## orthorhombic Mg2MnPd5 in Pbam
r²SCAN results
net magnetization: 0.00 μ_B/atom

## monoclinic Na2PbHf2Te6 in C2/m
r²SCAN+rVV10 results
EFG Vzz (Hf): -3.67 ×10²¹ V/m²
quadrupole asymmetry parameter for hafnium: 0.30
magnitude of the Hf quadrupole coupling constant: 299 MHz
highest zero-field quadrupole resonance frequency of the Hf nuclei: 63.5 MHz

## triclinic BiMgO(AsO4) in P-1
r²SCAN results
per-atom electron population of the occupied As(4p) states: 1.2
centroid of the occupied As 4p PDOS (E_VBM = 0): -4.77 eV
per-atom electron population of the occupied O(2p) states: 5.1
centroid of the occupied O 2p PDOS (E_VBM = 0): -2.40 eV

## WPt2Au in P4/mmm
r²SCAN results
plasma energy ħω_p: 6.00 eV
Fermi velocity vF (rms): 6.76 ×10⁵ m/s
ρ0λ product: 10.3 ×10⁻¹⁶ Ω m²
minimum plasma frequency: 5.55 eV
max. plasma freq.: 6.22 eV
ρ × λ (best axis): 9.54 ×10⁻¹⁶ Ω m²

## Zr2CuP in Amm2
r²SCAN results
EFG Vzz (Cu): 3.07 ×10²¹ V/m²
quadrupole asymmetry parameter for copper: 0.33
magnitude of the Cu quadrupole coupling constant: 16.3 MHz
highest zero-field quadrupole resonance frequency of the Cu nuclei: 8.32 MHz
EFG Vzz (P): -1.42 ×10²¹ V/m²
quadrupole asymmetry parameter for phosphorus: 0.87

## orthorhombic BaUSi2O8 in Cmcm
r²SCAN results
per-atom electron population of the occupied Ba(5p) states: 5.9
centroid of the occupied Ba 5p PDOS (E_VBM = 0): -10.75 eV
per-atom electron population of the occupied U(6d) states: 1.7
centroid of the occupied U 6d PDOS (E_VBM = 0): -3.13 eV
per-atom electron population of the occupied U(5f) states: 2.6
centroid of the occupied U 5f PDOS (E_VBM = 0): -1.50 eV

## rhombohedral TlBaSBr in R3m
r²SCAN + spin-orbit coupling results
SOC-corrected r2SCAN band gap: 2.92 eV

## hexagonal CsEuO2 in P63/mmc
r²SCAN results
effective mass of electrons in the (001) plane: 4.1 m0
effective electron mass in the c direction: 5.1 m0

## hexagonal Sr2Ge in P63/mmc
r²SCAN results
per-atom electron population of the occupied Ge(4s) states: 1.7
occupied Ge 4s band centre relative to EF: -7.79 eV
per-atom electron population of the occupied Ge(4p) states: 4.4
occupied Ge 4p band centre relative to EF: -1.56 eV

## Co3Ir in P63/mmc
r²SCAN results
modulus of rigidity (G): 87.0 GPa
elastic modulus (E): 233 GPa
Poisson's ratio: 0.34
mass per unit volume: 13 g/cc
modulus of hydrostatic compression: 247 GPa
A^U: 0.37

## hexagonal YAu2Al3 in P6/mmm
r²SCAN results
Y 4d partial density of states at the Fermi level per eV per Y atom: 0.48
Au 5d partial density of states at the Fermi level per eV per Au atom: 0.055
Al 3p partial density of states at the Fermi level per eV per Al atom: 0.18

## tetragonal Sc4MgHf in P4/mmm
r²SCAN results
lightness in the CIE L*a*b* color space: 77
a* (CIELAB colour): -1
b*: 6
CIE 1976 a,b chroma: 6

## cubic La4Rh7As6 in Im-3m
r²SCAN results
mean La Bader volume: 19.2 Å^3
mean Rh Bader volume: 18.1 Å^3
mean As Bader volume: 19.5 Å^3

## Ba2Mg4GaSn3 in P-4m2
r²SCAN results
nearest-neighbour bond length d(Mg–Sn): 2.86 Å
nearest-neighbour bond length d(Mg–Ga): 2.88 Å
nearest-neighbour bond length d(Ba–Sn): 3.70 Å

## Cu2MnSn3S8 in R-3m
r²SCAN results
mass per unit volume: 4.65 g/cc

## tetragonal Cs2ZrI2Br4 in I4/mmm
r²SCAN+rVV10 results
EFG Vzz (Br): 10.8 ×10²¹ V/m²
quadrupole asymmetry parameter for bromine: 0.06
magnitude of the Br quadrupole coupling constant: 80.4 MHz
highest zero-field quadrupole resonance frequency of the Br nuclei: 40.2 MHz